Simulation summary

| formula | system | theory | remark | O K-edge absorption onset at a cross section of 0.25 Mb [eV] | absorption-weighted mean photon energy ⟨E⟩ at the O K edge from 528 to 548 eV [eV] | location of the 1st of 2 maxima in the O K-edge absorption cross-section [eV] | O K-edge XAS peak position (peak 2 of 2) [eV] |
|---|---|---|---|---|---|---|---|
| a-InGaZnO₄ | O atom (neighbours Ga at 1.90 Å (which has 4 O), In at 2.18 Å (5 O), In at 2.23 Å (6 O), In at 2.56 Å (6 O)), defect-free quenched configuration #5, spectral broadening 1 eV, measured ZnO peak used as the energy calibration standard | r²SCAN with a full core hole | such values missed their lab check; a learned potential made the glass | 532.01 | 538.19 | 533.3 | 538.7 |